{"formula": "gallium vacancy near the interface of Al2O3 with the (110) surface of In0.5Ga0.5As", "case": "d = 9.1 Å from interface 2 into In0.5Ga0.5As, bottom (110) face of In0.5Ga0.5As facing Al2O3, 4-fold As coordination", "xc": "HISS", "remark": "one site in one model; one charge is only metastable; the defect moves or rebonds away from this site; the same calculation in HSE06 missed its lab check", "E(+3/+1) − EV, with EV of In0.5Ga0.5As [eV]": -0.05, "E(+2/+1) − EV, with EV of In0.5Ga0.5As [eV]": -0.37, "E(+1/0) − EV, with EV of In0.5Ga0.5As [eV]": 1.03}